At the r²SCAN+rVV10 shifted to the HSE06 gap level, KNH2 in P21/m shows an E_onset (direct absorption, α = 1/μm) of 3.71 eV, a calculated absorption onset relative to the band gap of 0.03 eV, an E_onset (direct absorption, α = 10/μm) of 5.94 eV, a direct-transition absorption coefficient α(589 nm) of 0.00 per μm and an ideal solar conversion efficiency of a 0.5 micron thick PV cell without phonon-assisted absorption of 0.5 %.
According to r²SCAN shifted to the HSE06 gap, Na2CuBe2O4 in C2/m has an E_onset (direct absorption, α = 1/μm) of 3.84 eV, a calculated absorption onset relative to the band gap of 0.10 eV, an E_onset (direct absorption, α = 10/μm) of 3.90 eV, a direct-transition absorption coefficient α(589 nm) of 0.00 per μm and an ideal solar conversion efficiency of a 0.5 micron thick PV cell without phonon-assisted absorption of 0.2 %.
At the r²SCAN shifted to the HSE06 gap + spin-orbit coupling level, Tl5AtF8 in I-4 shows an E_onset (direct absorption, α = 1/μm) of 3.28 eV, a calculated absorption onset relative to the band gap of 0.12 eV, an E_onset (direct absorption, α = 10/μm) of 4.62 eV, a direct-transition absorption coefficient α(589 nm) of 0.00 per μm and an ideal solar conversion efficiency of a 0.5 micron thick PV cell without phonon-assisted absorption of 2.2 %.
According to r²SCAN shifted to the HSE06 gap, LaMgAl11O19 in P63mc has an E_onset (direct absorption, α = 1/μm) of 7.01 eV, a calculated absorption onset relative to the band gap of 0.14 eV, an E_onset (direct absorption, α = 10/μm) of 7.20 eV, a direct-transition absorption coefficient α(589 nm) of 0.00 per μm and an ideal solar conversion efficiency of a 0.5 micron thick PV cell without phonon-assisted absorption of 0.0 %.
According to r²SCAN shifted to the HSE06 gap, K2Pa(PO4)2 in P-3 has an E_onset (direct absorption, α = 1/μm) of 5.08 eV, a calculated absorption onset relative to the band gap of 1.73 eV, an E_onset (direct absorption, α = 10/μm) of 5.32 eV, a direct-transition absorption coefficient α(589 nm) of 0.00 per μm and an ideal solar conversion efficiency of a 0.5 micron thick PV cell without phonon-assisted absorption of 0.2 %.
According to r²SCAN shifted to the HSE06 gap, Ca2CmSbO6 in Pc has an E_onset (direct absorption, α = 1/μm) of 5.72 eV, a calculated absorption onset relative to the band gap of 0.60 eV, an E_onset (direct absorption, α = 10/μm) of 6.25 eV, a direct-transition absorption coefficient α(589 nm) of 0.00 per μm and an ideal solar conversion efficiency of a 0.5 micron thick PV cell without phonon-assisted absorption of 0.0 %.
At the r²SCAN+U+rVV10 shifted to the HSE06 gap level, KMnSnCl5 in C2/c shows an E_onset (direct absorption, α = 1/μm) of 4.01 eV, a calculated absorption onset relative to the band gap of 0.13 eV, an E_onset (direct absorption, α = 10/μm) of 4.20 eV, a direct-transition absorption coefficient α(589 nm) of 0.00 per μm and an ideal solar conversion efficiency of a 0.5 micron thick PV cell without phonon-assisted absorption of 0.0 %.
At the r²SCAN+U shifted to the HSE06 gap level, Li3MnTaO6 in C2 shows an E_onset (direct absorption, α = 1/μm) of 4.01 eV, a calculated absorption onset relative to the band gap of 0.23 eV, an E_onset (direct absorption, α = 10/μm) of 4.25 eV, a direct-transition absorption coefficient α(589 nm) of 0.00 per μm and an ideal solar conversion efficiency of a 0.5 micron thick PV cell without phonon-assisted absorption of 0.0 %.
At the r²SCAN+rVV10 shifted to the HSE06 gap level, CsLi2ICl2 in P21/m shows an E_onset (direct absorption, α = 1/μm) of 6.08 eV, a calculated absorption onset relative to the band gap of 0.10 eV, an E_onset (direct absorption, α = 10/μm) of 6.73 eV, a direct-transition absorption coefficient α(589 nm) of 0.00 per μm and an ideal solar conversion efficiency of a 0.5 micron thick PV cell without phonon-assisted absorption of 0.0 %.
At the r²SCAN+rVV10 shifted to the HSE06 gap level, C8H20AuClN4O2 in C2/c shows an E_onset (direct absorption, α = 1/μm) of 4.89 eV, a calculated absorption onset relative to the band gap of 0.05 eV, an E_onset (direct absorption, α = 10/μm) of 4.98 eV, a direct-transition absorption coefficient α(589 nm) of 0.00 per μm and an ideal solar conversion efficiency of a 0.5 micron thick PV cell without phonon-assisted absorption of 0.0 %.
According to r²SCAN shifted to the HSE06 gap, Tl2Cu(CO3)2 in P21/c has an E_onset (direct absorption, α = 1/μm) of 3.27 eV, a calculated absorption onset relative to the band gap of 0.01 eV, an E_onset (direct absorption, α = 10/μm) of 3.43 eV, a direct-transition absorption coefficient α(589 nm) of 0.00 per μm and an ideal solar conversion efficiency of a 0.5 micron thick PV cell without phonon-assisted absorption of 2.3 %.
At the r²SCAN shifted to the HSE06 gap level, Tl2U2O7 in C2/m shows an E_onset (direct absorption, α = 1/μm) of 3.44 eV, a calculated absorption onset relative to the band gap of 0.30 eV, an E_onset (direct absorption, α = 10/μm) of 3.83 eV, a direct-transition absorption coefficient α(589 nm) of 0.00 per μm and an ideal solar conversion efficiency of a 0.5 micron thick PV cell without phonon-assisted absorption of 1.7 %.
According to r²SCAN shifted to the HSE06 gap, LiNbF6 in R-3 has an E_onset (direct absorption, α = 1/μm) of 7.66 eV, a calculated absorption onset relative to the band gap of 0.05 eV, an E_onset (direct absorption, α = 10/μm) of 7.78 eV, a direct-transition absorption coefficient α(589 nm) of 0.00 per μm and an ideal solar conversion efficiency of a 0.5 micron thick PV cell without phonon-assisted absorption of 0.0 %.
At the r²SCAN+U shifted to the HSE06 gap level, LaCrSeO6 in P-31c shows an E_onset (direct absorption, α = 1/μm) of 3.94 eV, a calculated absorption onset relative to the band gap of 0.07 eV, an E_onset (direct absorption, α = 10/μm) of 4.32 eV, a direct-transition absorption coefficient α(589 nm) of 0.00 per μm and an ideal solar conversion efficiency of a 0.5 micron thick PV cell without phonon-assisted absorption of 0.1 %.
At the r²SCAN+rVV10 shifted to the HSE06 gap level, Na3TmCl6 in R-3 (remark: 4f levels left out) shows an E_onset (direct absorption, α = 1/μm) of 7.00 eV, a calculated absorption onset relative to the band gap of 0.00 eV, an E_onset (direct absorption, α = 10/μm) of 7.04 eV, a direct-transition absorption coefficient α(589 nm) of 0.00 per μm and an ideal solar conversion efficiency of a 0.5 micron thick PV cell without phonon-assisted absorption of 0.0 %.
According to r²SCAN+U+rVV10 shifted to the HSE06 gap, CsSrMnBr5 in C2/c has an E_onset (direct absorption, α = 1/μm) of 5.12 eV, a calculated absorption onset relative to the band gap of 0.13 eV, an E_onset (direct absorption, α = 10/μm) of 5.90 eV, a direct-transition absorption coefficient α(589 nm) of 0.00 per μm and an ideal solar conversion efficiency of a 0.5 micron thick PV cell without phonon-assisted absorption of 0.0 %.
At the r²SCAN shifted to the HSE06 gap level, NaLiMnSe2 in P3m1 shows an E_onset (direct absorption, α = 1/μm) of 3.23 eV, a calculated absorption onset relative to the band gap of 0.10 eV, an E_onset (direct absorption, α = 10/μm) of 3.44 eV, a direct-transition absorption coefficient α(589 nm) of 0.00 per μm and an ideal solar conversion efficiency of a 0.5 micron thick PV cell without phonon-assisted absorption of 2.7 %.
According to r²SCAN shifted to the HSE06 gap, Na2CdCl4 in Pbam has an E_onset (direct absorption, α = 1/μm) of 5.43 eV, a calculated absorption onset relative to the band gap of 0.31 eV, an E_onset (direct absorption, α = 10/μm) of 5.97 eV, a direct-transition absorption coefficient α(589 nm) of 0.00 per μm and an ideal solar conversion efficiency of a 0.5 micron thick PV cell without phonon-assisted absorption of 0.0 %.
According to r²SCAN shifted to the HSE06 gap, brannerite-type CuV2O6 in C2/m has an E_onset (direct absorption, α = 1/μm) of 3.49 eV, a calculated absorption onset relative to the band gap of 0.17 eV, an E_onset (direct absorption, α = 10/μm) of 3.86 eV, a direct-transition absorption coefficient α(589 nm) of 0.00 per μm and an ideal solar conversion efficiency of a 0.5 micron thick PV cell without phonon-assisted absorption of 1.3 %.
At the r²SCAN+rVV10 shifted to the HSE06 gap level, GdYH2Br4 in P-6m2 shows an E_onset (direct absorption, α = 1/μm) of 4.80 eV, a calculated absorption onset relative to the band gap of 0.20 eV, an E_onset (direct absorption, α = 10/μm) of 5.49 eV, a direct-transition absorption coefficient α(589 nm) of 0.00 per μm and an ideal solar conversion efficiency of a 0.5 micron thick PV cell without phonon-assisted absorption of 0.0 %.
At the r²SCAN+U shifted to the HSE06 gap level, TlCeNiF6 in P-31c shows an E_onset (direct absorption, α = 1/μm) of 6.02 eV, a calculated absorption onset relative to the band gap of 1.90 eV, an E_onset (direct absorption, α = 10/μm) of 7.75 eV, a direct-transition absorption coefficient α(589 nm) of 0.00 per μm and an ideal solar conversion efficiency of a 0.5 micron thick PV cell without phonon-assisted absorption of 0.0 %.
According to r²SCAN+rVV10 shifted to the HSE06 gap, RbAgBeBr4 in P21/m has an E_onset (direct absorption, α = 1/μm) of 4.87 eV, a calculated absorption onset relative to the band gap of 0.51 eV, an E_onset (direct absorption, α = 10/μm) of 5.53 eV, a direct-transition absorption coefficient α(589 nm) of 0.00 per μm and an ideal solar conversion efficiency of a 0.5 micron thick PV cell without phonon-assisted absorption of 0.0 %.
According to r²SCAN+rVV10 shifted to the HSE06 gap, C6H4ClIO in P21/c has an E_onset (direct absorption, α = 1/μm) of 4.31 eV, a calculated absorption onset relative to the band gap of 0.03 eV, an E_onset (direct absorption, α = 10/μm) of 4.48 eV, a direct-transition absorption coefficient α(589 nm) of 0.00 per μm and an ideal solar conversion efficiency of a 0.5 micron thick PV cell without phonon-assisted absorption of 0.0 %.
According to r²SCAN+U shifted to the HSE06 gap, MgCoP4O12 in C2/c has an E_onset (direct absorption, α = 1/μm) of 5.70 eV, a calculated absorption onset relative to the band gap of 0.72 eV, an E_onset (direct absorption, α = 10/μm) of 8.86 eV, a direct-transition absorption coefficient α(589 nm) of 0.00 per μm and an ideal solar conversion efficiency of a 0.5 micron thick PV cell without phonon-assisted absorption of 0.0 %.